The removal of one surface atom as SiCl2(g) on silicon (100)-(2×1) whose dimers each hold one OH and one hydrogen, all OH on the same side of the row, after 1.7 OH per nm² are replaced by chlorine (lateral cell area of 1.18 nm²) was studied in HSE06//r2SCAN+rVV10 (remark: not checked against measurements; an upper bound), where its energy required for removal at the least strongly held site found, any ligands being taken from the surface equals 5.75 eV. Within RPBE//rev-vdW-DF2, the C(O)CCHCHCH ring adsorbed on Cu(111) (remark: the same calculation in rev-vdW-DF2 missed its lab check) is found to have an E_f [H2O(g)/CH4(g)/H2(g) reference] of 9.44 eV. Within binary-encounter-Bethe (BEB) theory on Hartree-Fock orbitals with an ωB97M-V threshold, gaseous CpH (name: cyclopentadiene) (remark: not checked against measurements) is found to have an electron collisional ionisation rate coefficient in a Maxwellian plasma with kT_e = 2 eV of 4.2e-16 m³/s, an electron collisional ionisation rate coefficient in a Maxwellian plasma with kT_e = 3 eV of 2.8e-15 m³/s, an electron collisional ionisation rate coefficient in a Maxwellian plasma with kT_e = 5 eV of 1.6e-14 m³/s and an electron collisional ionisation rate coefficient in a Maxwellian plasma with kT_e = 10 eV of 7.8e-14 m³/s. the gas-phase reaction AsCl2(OEt) → AsCl2 + OEt was studied in PBE0-D3(BJ) (remark: not checked against measurements), where its BDE at 298 K equals 292.3 kJ mol⁻¹ and its entropy change of the reaction at 298 K and 1 bar equals 190 J/(mol K).